Simulation summary

HfCl4/a-SiO2 with 4.1 surface Si-CH3 groups per nm², coverage 0.69 per nm², intact; r2SCAN+rVV10 (remark: one small patch, and a learned potential made the glass; at best metastable, as a reacted form is lower in r2SCAN+rVV10); E_def(surface): 0.30 eV; deformation energy of the adsorbate: 0.94 eV; interaction energy between the deformed adsorbate and the deformed surface: -2.17 eV; non-local van der Waals contribution to the adsorption energy: -0.43 eV; ΔZPE_ads: 0.02 eV; highest harmonic ν̃ of the adsorbate: 370 cm⁻¹
amorphous InGaZnO4 generated with a cooling rate of 3 K/ps, O atom (bonded to 2 In, 1 Ga and 1 Zn; 1.67 Å from the defect) at interstitial H (charge -1; as a hydroxyl; nearest metals Zn at 2.4 Å, Ga at 2.5 Å, In at 2.6 Å, In at 2.7 Å and Zn at 3.0 Å); HSE06 on r2SCAN geometries (remark: such values missed their lab check; a learned potential made the glass; it may ionize in a larger cell; metals trap two of the electrons, and in HSE06 such forms are almost never as stable as charge +1; includes a lasting rearrangement of the glass); C_Q(¹⁷O): 2.47 MHz
bare anatase-phase TiO2 (101) substrate, Cl atom (in ClMoO2; bonded to Mo, and to Ti of the surface) of the adsorbed product of the step MoO2Cl2 → MoO2Cl* + Cl*, coverage 0.86 per nm²; r2SCAN ΔSCF on r2SCAN+rVV10 geometries (remark: not checked against measurements; the product may have lower forms); Cl 2p3/2 core-level shift with respect to Mo-bound Cl in gaseous MoO2Cl2: -1.40 eV; initial-state component of the Cl 2p3/2 binding energy shift with respect to Cl bound to Mo in gaseous MoO2Cl2: 0.01 eV; final-state component ΔE_final of the Cl 2p3/2 shift from Cl bonded to Mo in MoO2Cl2 gas: -1.41 eV
hydroxylated alpha-Al2O3 (0001) surface with 15.3 bridging OH groups per square nanometre, reaction O-H* + (O)2MoCl3* → (O)3MoCl2* + HCl (later ligand exchange; following O-H* + MoCl5 → O-MoCl4* + HCl and then O-H* + O-MoCl4* → (O)2MoCl3* + HCl; the grafted Mo is bonded to two O and one OH of the surface), 1.37 nm² cell; r2SCAN+rVV10 (remark: this method missed its lab check on barriers; a higher saddle may lie on the way); activation energy referenced to an intermediate: 0.84 eV; reverse activation barrier with an intermediate as starting state: 0.51 eV; overall reaction barrier, maximum energy rise from any state to a subsequent state, including product desorption: 1.03 eV
the gas-phase ion-pair formation e⁻ + TaCl5(CO) → TaCl5⁻ + CO⁺ + e⁻; r2SCAN-D4//ωB97X-D3(BJ) (remark: not checked against measurements); reaction threshold energy from thermochemistry at 0 K: 11.94 eV
amorphous HfO2, reaction Hf-O + H2O → Hf-OH + H-O of one molecule with one Hf-O bond, at one 1.92 Å bond picked for a low transition state and for a low product, with the attacked Hf bonded to 7 O, and the leaving O to 2 Hf at an angle of 113° to the bond, with the molecule beside it, before it reacts; r2SCAN+rVV10 (remark: a learned potential made the glass; other bonds change too); leaving-group distance d(Hf–O_lg) at the attacked Hf: 1.94 Å; distance of the molecule's oxygen atom from the attacked hafnium atom: 2.55 Å; separation of the migrating hydrogen from the molecule-derived oxygen: 0.97 Å; distance d(O–H) between the leaving and transferred atoms: 2.34 Å
gas-phase fragmentation of the SiHClBrI⁻ anion to SiHClBr⁻ and atomic iodine; ωB97M-V//ωB97X-D3(BJ) (remark: not checked against measurements); dissociation energy D_0: 1.62 eV
splitting of CCHCCHC* into co-products CCHC* and CHC* on the (111) face of nickel; harmonic transition-state theory on r2SCAN+rVV10//rev-vdW-DF2 (remark: the same calculation in rev-vdW-DF2 missed its lab check on barriers); log10(kf/s⁻¹) at 200 °C: -2.3; log10(kf/s⁻¹) at 300 °C: 0.5; log10(kf/s⁻¹) at 400 °C: 2.5; log10 of the site-normalized backward rate constant in s⁻¹ at unit coverages, 300 °C: 4.2
one Ni atom on free-standing graphene with a six-atom hole (one ring) whose 6 rim atoms each carry one H; rev-vdW-DF2 on r2SCAN+rVV10 geometries (remark: the same calculation in r2SCAN+rVV10 missed its lab check); E_ads at the most favorable site, referenced to the isolated atom, positive for binding: 1.79 eV; transition-state energy for penetration relative to the free atom: -0.92 eV; energy change from an adatom on the pristine sheet to the most stable site: -0.28 eV; saddle-point energy for permeation through the sheet, relative to an adatom on the pristine sheet: 0.59 eV
Si (Fd-3m) with N on 1.85% of the Si sites (9.2×10²⁰ cm⁻³), periodic array of neutral dopants, at the undoped r2SCAN lattice, site symmetry 3m, no spin-orbit coupling; LAK on r2SCAN geometries (remark: not checked against measurements; another form is close in energy, and other methods may prefer it); calculated average majority-spin in-gap impurity band energy relative to the VBM: 0.08 eV; calculated onset of the in-gap majority-spin impurity band (VBM set to zero): -0.10 eV; calculated in-gap impurity band (IB) upper edge for majority spin (VBM = 0): 0.26 eV; occupancy of the majority-spin in-gap impurity band: 100 %; N contribution to the majority-spin impurity band in the band gap: 15 %; weight of the majority-spin in-gap impurity band on the neighbors of N: 38 %
CHOH* → COH* + H* on Mo(110); harmonic transition-state theory on RPBE//rev-vdW-DF2; log10(kf/s⁻¹) at 200 °C: 13.0; log10(kf/s⁻¹) at 300 °C: 13.1; log10(kf/s⁻¹) at 400 °C: 13.1; log10 of the site-normalized backward rate constant in s⁻¹ at unit coverages, 300 °C: 4.1
β-silicon nitride, Hf on the Si site, charge -1, spin 1/2, about Cs symmetry; DD-PBE0 on HSE06 geometries; total spin population on the Hf atoms: 0.38 electrons; total spin population on the N atoms: 0.30 electrons; total spin population on the Si atoms: 0.32 electrons
Ir–ligand bond breaking in Ir(CH3CH(CH2)CH3)(CO)3* to produce Ir(CO)3* + CH3CH(CH2)CH3* on the Al/Ir-terminated IrAl(110) slab; harmonic transition-state theory on RPBE//rev-vdW-DF2 (remark: a lower path, on which other bonds change too, may exist); log10(kf/s⁻¹) at 200 °C: -1.0; log10(kf/s⁻¹) at 300 °C: 1.5; log10(kf/s⁻¹) at 400 °C: 3.2; log10 of the site-normalized backward rate constant in s⁻¹ at unit coverages, 300 °C: -2.4
interstitial H in amorphous In-Ga-Zn oxide (In:Ga:Zn = 2:1:2), 161-atom sample no. 1; HSE06 + transition-state theory with r2SCAN prefactors (remark: a learned potential made the glass; the activation energy is too high, to judge by measurements); Ea(D) of the defect (q = +1, 100–400 °C): 1.13 eV; log10 of the Arrhenius prefactor of the diffusivity in cm²/s for charge +1 between 100 and 400 °C: -0.8
pristine Cu(111), ordered monolayer of the amine C6H7N (R-NH2 → RNH2*, R = phenyl), 4.55 molecules per nm², 2 per cell; optB88-vdW on rev-vdW-DF2 geometries (remark: not checked against measurements; noisy by about 0.05 eV); bare-surface work function Φ0: 5.07 eV
BF3* → BF2* + F* on Ru(0001); RPBE//rev-vdW-DF2 (remark: not checked against measurements); ΔrE for separately adsorbed species: 0.88 eV
H-covered Si(001)-2×1 with rebonded SB steps, reaction AsH3(g) + H* → AsH2* + H2(g) (exchange with a surface group; the two bonds swap partners) at a surface Si atom that is rebonded to a step, 4.73 nm² cell; RPBE//r2SCAN+rVV10 (remark: not checked against measurements; a lower path may exist); activation barrier from the adsorbed state: 1.96 eV; apparent barrier referenced to separated reactants: 2.10 eV; reverse barrier height with respect to the products in their adsorbed state: 2.22 eV; overall reaction barrier, maximum energy rise from any state to a subsequent state, including product desorption: 2.10 eV
the gas-phase reaction Ga(NHMe)3 → Ga(NHMe)2 + NHMe; a collision-limit estimate on PBE0-D3(BJ) (remark: not checked against measurements); log10 k∞ (s⁻¹), upper bound, 200 °C: -16.6; log10 k∞ (s⁻¹), upper bound, 300 °C: -10.3; log10 k∞ (s⁻¹), upper bound, 400 °C: -5.9
B on Ti's site in amorphous TiN, mean over sites; RPBE on r2SCAN geometries (remark: not checked against measurements; a learned potential made the glass; sites were chosen for an easy hop of the host's atom); hopping barrier to a neighbouring vacant Ti site: 1.05 eV
single W_Si defect 2.5 Å beneath the Si-terminated t-WSi2(112) surface; rev-vdW-DF2; vertical offset of W above the highest atoms of the clean substrate: -2.38 Å; displacement Δr of W from its nominal lattice site: 0.28 Å; closest tungsten–silicon contact distance: 2.56 Å; distance of the tungsten atom from the nearest neighboring tungsten atom: 2.57 Å; partial charge on W from Bader analysis: 0.28 e; maximal displacement magnitude among host atoms: 0.51 Å
gamma-indium monoselenide (space group R3m), Ru interstitial; r2SCAN+rVV10 (remark: the spin is unsure; a lower state may be missing); no. of unpaired electrons for defect charge +1: 1; no. of unpaired electrons for defect charge 0: 0.0; no. of unpaired electrons for defect charge -1: 1; μ_Ru in the PAW sphere at defect charge state q = +1: 0.81 μ_B; μ_Ru in the PAW sphere at defect charge state q = -1: 0.65 μ_B
O-site F in amorphous In-Ga mixed oxide ([In]:[Ga] = 2:1), mean over sites; HSE06 (relaxed in HSE06) (remark: a learned potential made the glass; not checked against measurements; some of its traps are shallow in r2SCAN, and may ionise in a larger cell); transition level (+/-) below Ec: -1.11 eV
PH adsorbed on Si-terminated Mo5Si3(110); r2SCAN+rVV10//rev-vdW-DF2 (remark: the same calculation in rev-vdW-DF2 missed its lab check; some starts fell apart, so it may be short-lived); ΔEf [PH3(g)/H2(g) reference]: -1.29 eV
β-gallium oxide (space group C2/m), Mg on the Ga site, on the Ga site with 6 O neighbours at a mean 2.00 Å, net spin 1 μB at charge 0 and 0 μB at charge -1; HSE06 (remark: the carrier changes its orbital on the way; the host also self-traps holes; this level is far from its measurements; from an extrapolated curve; such barriers missed their lab check, and real ones can be far lower); classical barrier for hole capture at charge state -1 (configuration-coordinate diagram): 0.02 eV; ΔEb for h⁺ capture (Marcus), initial charge state -1: 0.04 eV